[HSE06 hybrid DFT] LaTiSbO6 (P312): computed min. direct gap = 4.797 eV